DFT-HSE06 run on a-Al₂O₃/a-InGaZn₄O₇ stack, Zn atom (bonded to 3 O at 2.03 to 2.10 Å and 1 C at 2.05 Å; bonded to the added C; 1.1 Å into the amorphous InGaZn4O7 from the interface) at C on O's site with added H (charge -1; 1.6 Å into the amorphous InGaZn4O7 from the interface) in a stack (remark: one small model of the interface) finished: zinc partial atomic charge (IAO scheme, ground state) = 1.47 e